DFT results

1. vertical ZrSSe/SiH heterostructure of monolayers: r²SCAN+rVV10 (remark: unreliable, as it has next to no gap) binding energy between the layers 8.68 meV/Å^2, vertical distance between the layers 2.74 angstrom, interfacial dipole 0.0749 eV